the reaction CH4* → CH3* + H* on Al-terminated RuAl(100) by rev-vdW-DF2 → r(C···H) of the scissile bond in the transition structure 1.52 Å, transition-state imaginary-mode wavenumber with immobile slab atoms, sign dropped 1371 cm^-1, transition-state net Bader charge of the adsorbate -0.60 e, ΔZPE‡ (forward) -0.15 eV
amorphous oxide with a metal composition of In:Ga:Zn = 1:1:4, Zn atom (bonded to 4 O; 2.90 Å from the defect) at interstitial H (charge -1; as H on metal; nearest metals Zn at 1.6 Å, Zn at 1.9 Å, Zn at 2.6 Å, Zn at 2.8 Å and Zn at 2.9 Å) by DFT-r2SCAN (remark: such values missed their lab check; a learned potential made the glass; usually not the lowest form at this charge; includes a lasting rearrangement of the glass) → nuclear quadrupole coupling constant C_Q of ⁶⁷Zn 22.8 MHz, ηQ 0.67
a vacancy of N in free-standing monolayer h-BN by r2SCAN+rVV10 → most stable charge state for EF at midgap 0.00 e
the aqueous cleavage of the Ge-Ge bond of GeH2(GeH3)-GeH3 (a cluster model of germanium) by water (helped by H3PO4), 3 further explicit waters, etchant at 1 mol/L, direct path with no adduct by ωB97M-V/C-PCM//B3LYP-D4 (remark: this method missed its lab check; in ωB97M-V/SMD it lies below a neighboring minimum, so is no barrier from that side) → ΔG‡(TS2, H transfer) measured from the separated reactants at 25 °C 164.7 kJ/mol
Au (space group Fm-3m), Cu on Au's site at the top of the slip by 1/6[11-2] on (111) by DFT-r2SCAN → copper Bader net charge at the nearest site to the fault plane 0.43 e, shortest interatomic distance from Cu at the site adjacent to the fault plane (closest site) 2.782 Å, Bader charge of Cu far from the fault 0.44 e, shortest interatomic distance to Cu at a site far from the fault 2.858 Å, V_rel (far from the fault) -5.0 Å^3
thermal ALD of RhAl on Al/Rh-terminated RhAl(110) from [RhCl(PF3)2]2, then Al(N(CH3)2)3, then H2, doses: 10 Pa for 2 s then 100 Pa for 10 s then 100 Pa for 10 s, with 5 s purges by a mean-field microkinetic model on optB88-vdW//rev-vdW-DF2 (worse than guessing on published processes) (remark: this model missed its lab check; growth from the precursor alone may be false; unlimited, CVD-like growth from an endless supply of gas, with solid Rh2P favoured; the amount may depend on the film's assumed reach) → net Al GPC at 400 °C 74 atoms/nm², net Rh GPC at 400 °C 63 atoms/nm²
α-cristobalite SiO2(101) surface with 4.9 single silanols/nm², etch step (*O)3SiBr + HF(g) + H2O(g) → (*O)2SiBrF + *OH + H2O(g) (HF breaking the Si-O back bond, with H2O as the proton's relay), 1.63 nm² supercell by r2SCAN+rVV10 → length of the newly formed Si–F bond in the product 1.59 Å, length of the newly formed O–H bond in the product 0.96 Å
[Zn(CH2N5)(H2O)5]⁺ cation in water, octahedral, singlet, ligand bound by 1 ring N; ligand, in any protonation state: 5-aminotetrazolate by ωB97M-V/SMD//B3LYP-D4 with no outer waters → orbital energy of the HOMO -9.413 eV, lowest virtual orbital energy εL (possibly a diffuse state) 0.454 eV, continuum solvation free energy ΔG_solv -383.2 kJ/mol, dipole moment about the center of mass 15.72 D
perovskite KNbO3, (001) film at +2% biaxial strain, space group Amm2 by DFT (LDA) (remark: not checked against measurements) → strain energy relative to the unstrained cell 31.3 meV per formula unit, ⟨σ∥⟩ (tension positive) 4.2 GPa
hydroxylated anatase TiO2(001) surface (4.7 terminal OH/nm²), F atom (in F5Mo; bonded to Mo; one of 3 alike) of reacted MoF6 (split into F5MoO (with O from the slab, on Ti) and F (on Ti)), coverage 0.78 × 10¹⁴ cm⁻² by HSE06 ΔSCF on r2SCAN+rVV10 geometries (remark: its lab check passed, but had no case like this; the real surface's full reconstruction is left out; other products may be lower; less sure, as electrons probably drifted into a level that the hole pulls down) → EB(F 1s) (adsorbate-free surface E_vac = 0, calibrated to one experimental line) 691.57 eV
4H-SiC(0001) with 1 ML of H atop the surface Si atoms, band of the rock of CH3 bonded to Si (the 2nd highest in wavenumber of 3 such; 2 modes per cell) at the reacting site after the step Si-H* + SiMe3(NMe2) → Si-SiMe3* + HNMe2, 1.0 nm² supercell by r2SCAN+rVV10 (remark: not checked against measurements; the product may have lower forms) → out-of-plane IR intensity per cell 0.0 km/mol
Ruddlesden-Popper Sr2TiO4 with Sr-site Ba substitution (x = 4/4 per formula unit), lowest arrangement found, stress-free, space group P4/nmm, the ideal Ruddlesden-Popper cell's axes a ≤ b by DFT (LDA) (remark: the same calculation in PBEsol on the r2SCAN+rVV10 structure missed its lab check) → electronic dielectric constant along a 5.26, ε^∞_bb 5.26, optical dielectric constant along the c axis 4.96
the reaction Ru(dmpd)2(g) + 14 (CH3)2NNH2(g) → Ru(s) + 14 CH3NCH2(g) + 14 HCN(g) + 25 H2(g), dmpd: 2,4-dimethylpentadienyl by RPBE//rev-vdW-DF2 (remark: this method missed its lab check, putting depositions too far uphill) → reaction energy (electronic) 20.26 eV, reaction Gibbs energy at 200 °C with all gaseous species at partial pressures of 1 bar -13.23 eV, reaction Gibbs energy at 300 °C with all gaseous species at partial pressures of 1 bar -18.72 eV, reaction Gibbs energy at 400 °C with all gaseous species at partial pressures of 1 bar -24.29 eV
reaction cyclo[CCCHCHCH]* → CHCHCHCC* on Al-terminated θ-CuAl2(001) by RPBE//rev-vdW-DF2 (remark: not checked against measurements; the surface itself rearranges) → ΔE of reaction with adsorbates at infinite separation 0.97 eV
gaseous PbMe4, name: tetramethyllead by ωB97X-D3(BJ) → charge on the Pb atom from Hirshfeld population analysis (HPA) 0.49 e, Hirshfeld charge on each CH3 ligand -0.12 e
the aqueous cleavage of the Si-N bond of Si(NHSiH3)2(OH)-NHSiH3 (a cluster model of silicon nitride) by NH2O⁻, 3 further explicit waters, etchant at 1 mol/L, associative path by ωB97M-V/SMD//B3LYP-D4 (remark: this method missed its lab check) → electronic energy change on forming the reactant complex from the isolated reactants -77.2 kJ/mol, electronic energy of transition state 1 (silicon–oxygen bond formation) referenced to the infinitely separated reactants -43.6 kJ/mol, electronic energy of INT1 (adduct) relative to the isolated reactants -71.2 kJ/mol, ΔE_elec of the H-transfer transition state TS2 vs. separated reactants -41.0 kJ/mol, electronic energy of the second intermediate (adduct) relative to the isolated reactants -50.7 kJ/mol, relative electronic energy of TS3 (Si-N scission, separated reactants set to zero) -43.2 kJ/mol
cubic columbium (Nb) (space group #229), free-standing [110] NW (diameter 1.34 nm), temperature 300 K, axial current flow, 36 atoms in the 1D unit cell by PBEsol on rescaled r2SCAN geometries (remark: not checked against measurements; functionals differ widely on its moments; the k-mesh may miscount a channel) → ballistic conductance Gb 11.9 G₀, area-specific ballistic conductance G_bal/A 0.674 ×10¹⁵ S/m², ratio of ballistic conductance per cross-sectional area to that of the bulk 0.352, conductivity relative to bulk at the same constant relaxation time 0.137
amorphous Si3N4 with 4.3 NH2 and 4.3 NH per nm², reaction hexyne → C6H10* (in which the surface's Si-N bond parts; hexyne = 3-hexyne), 1.16 nm² cell by HSE06-D3(BJ)//r2SCAN+rVV10 (remark: not checked against measurements; its edge-sharing tetrahedra may be unusually reactive; one patch of a glass that a learned potential made; the reference surface relaxed to a lower form; the slab has a lower form; the surface rearranged as it relaxed) → ΔEr for forming the adsorbed products from the non-interacting reactants, with the surface annealed -1.89 eV
surface-hydroxylated α-Al2O3(0001) with bridge-bonded OH at an areal density of 15.3 nm⁻², band of the bend of CH bonded to two C and Hf (mixed with the C-C stretch of CH bonded to two C; the 3rd highest in wavenumber of 8 such; one mode per cell) at the reacting site after the step O-H* + Hf(MeCp)2Me(OMe) → O-Hf(MeCp)2(OMe)* + CH4, 1.4 nm² supercell by rev-vdW-DF2 (remark: not checked against measurements; the product may have lower forms) → out-of-plane IR intensity per cell 0.9 km/mol
P21/c monoclinic HfO2 with cation-site Sc (6.25%) and anion-site F (3.12%), fully relaxed Hf30Sc2O62F2 supercell, one special quasi-random structure by DFT (LDA) (remark: not checked against measurements) → tr(ε∞)/3 4.91
clean W(110) surface, (cyclopentadienyl)tris(dimethylamido)hafnium adsorbed on a full inhibitor layer of butanoic acid (bound by nPrCOOH → C4H7O* + O* + ½ H2; 4.0 per nm²), 1.48 nm² surface unit cell by transition-state theory on rev-vdW-DF2//r2SCAN+rVV10 (remark: not checked against measurements; with estimated vibrations) → Arrhenius desorption activation energy of the intact molecule at 250 °C 0.76 eV, log10 of the molecular desorption rate constant in s⁻¹ at 150 °C 10.0, log10 of the molecular desorption rate constant in s⁻¹ at 250 °C 11.8, log10 of the molecular desorption rate constant in s⁻¹ at 350 °C 12.9
the gas-phase dissociation GeCl2(NMe2)2⁻ → GeCl2(NMe2)⁻ + NMe2 by ωB97M-V//ωB97X-D3(BJ) (remark: not checked against measurements) → dissociation energy at 0 K 0.82 eV
SiO2/4H-SiC (polar faces), C atom (bonded to 4 Si at 1.78 to 1.87 Å; 2.7 Å from the defect's centre; 1.6 Å into the 4H-SiC from the interface at the Si face (0001) of 4H-SiC) at interstitial H (charge -1; 0.6 Å into the amorphous SiO2 from the interface at the Si face (0001) of 4H-SiC) in a stack by HSE06 ΔSCF (remark: atoms' shifts narrowly missed their lab check; one small model of the interface) → C 1s core-level shift relative to the mean binding energy inside defect-free 4H-SiC -1.30 eV
SiH3OC(CH3)(CHC(CH3)(O))(ads) → acac(ads) + SiH3(ads) on CoSi(100) (Co/Si-terminated), acac: acetylacetonate by optB88-vdW//rev-vdW-DF2 (remark: not checked against measurements; a lower, chelated state may have been missed) → ΔE of reaction with adsorbates at infinite separation 0.27 eV